{"compound": "CoSn8", "space_group": "P-62m, hexagonal", "method": "r2SCAN+rVV10", "elongation of the equilibrium shape": 1.44, "flatness of the equilibrium shape": 1, "share of the equilibrium shape on its main form of face [%]": 48, "mean surface energy of the equilibrium shape [J/m²]": 0.502, "formation energy of a 5 nm particle [eV per atom]": 0.228, "sphericity of the equilibrium shape": 0.93}
{"compound": "Zr8CO3", "space_group": "C2/m", "method": "r²SCAN", "elongation of the equilibrium shape": 1.14, "flatness of the equilibrium shape": 1.03, "mean surface energy of the equilibrium shape [J/m²]": 1.742, "formation energy of a 5 nm particle [eV per atom]": -1.388, "sphericity of the equilibrium shape": 0.93}